When Sn5O(AsO4)6 (space group R-3, no. 148) is calculated with r2SCAN, the volume is 16.2 Å³/atom. We ran learned potential, on a structure that it relaxed and DFT didn't on a (112) slab of CoMnN2 (space group I-42d, no. 122) (slab: large) and found that its adsorption energy of H by a learned potential, on a structure that it relaxed and DFT didn't is -0.94 eV, its adsorption energy of S by a learned potential, on a structure that it relaxed and DFT didn't is -1.15 eV and its adsorption energy of H less that of S by a learned potential, on a structure that it relaxed and DFT didn't is 0.21 eV.